compound, symmetry, system, theory, remark, conduction-band effective mass [m₀], measured
SnSi3O8, Immm, -, r2SCAN, -, 0.36, -
hexagonal diamond Si, P63/mmc, -, PBEsol, doubtful: the gap is so narrow that the bands may be inverted, 0.27, Si (phase not stated): electron mass = 0.19 m_e (smallest effective mass)
Li2CN2, I4/mmm, "uniaxial [001] strain of +2%, laterally clamped", PBEsol, -, 0.72, -
cubic perovskite RbZnF3, Pm-3m, on the lattice of KZnF3, r2SCAN, -, 0.44, -
KO3Br, R3m, ε_biax = +2.4% in the (0001) plane, GLLB-SC, -, 0.75, -
perovskite CdCsF3, -, -, SCAN, -, 0.42, -
CdPb2Te3, P-3m1, -, r2SCAN, -, 0.18, -
CdTe, Cmc21, -, PBE+D3, -, 0.07, "CdTe (cubic, F-43m): electron mass = 0.093 m_e"
GaBNP, P3m1, ε_biax = -1.5% in the (0001) plane, PBEsol, -, 0.24, -
ScAl2N3, I-4m2, on the lattice of GaAl2N3, PBE, -, 0.46, -
cristobalite-like BPO4, -, "(100)-plane biaxial strain: +3%, cell clamped out of plane", GLLB-SC, -, 0.61, -
ScAlN2, R3m, +0.8% uniaxial strain along [1-100], LAK, "doubtful: the k-points may have missed a band edge, or a crossing of bands", 1.83, -
wurtzite AlSb, -, -, PBE, -, 0.15, AlSb (F-43m): electron mass = 0.3 m_e (optical)
LuLaO3, P-6m2, -, PBEsol, -, 0.50, -
cubic BAs, F-43m, "+2.4% biaxial strain in the (111) plane, other dimensions held", GFN1-xTB (tight binding), -, 0.37, -
wurtzite BN, -, -, revPBE+D3(BJ), -, 0.42, -
antifluorite K2Se, Fm-3m, -, PBEsol+SOC, -, 0.32, -
zinc blende BP, -, "(111)-plane biaxial strain: -4.5%, cell clamped out of plane", PBE+D3(BJ), -, 0.37, "unstrained BP (zincblende, F-43m): electron mass = 0.67 m_e (300 K)"
B2AsSb, R3m, -, PBEsol, -, 0.30, -
ZnS, F-43m, fixed ZnSe cell, LDA, -, 0.12, "unstrained ZnS (zincblende, F-43m): electron mass = 0.34 m_e (average mass at zone centre)"
Al2ScYN4, P4mm, -, r2SCAN, doubtful, 0.28, -
B3N2As, I-4m2, -, PBE, -, 0.29, -
cubic CdF2, -, at a pressure of 9 GPa, PBEsol, -, 0.37, CdF2 (Fm-3m) at ambient pressure: electron mass = 0.4 m_e
ZnMgSSe, Pmm2, ε_biax = +0.8% in the (010) plane, PBE, -, 0.18, -